DFT results

formula, case, theory, mean travel of the anions relative to the cations [Å], effective charge of an anion over its travel [e]
polar orthorhombic (Pca21) Hf0.5Zr0.5O2 with Lu on 6.25% of the cation sites and compensating vacancies on 1.56% of the O sites, "(111) film at -2% biaxial strain, one quasi-random Hf15Zr15Lu2O63 cell, uniform polarization reversal with the polar and spacer layers swapping roles", r2SCAN+rVV10, 0.570, -1.97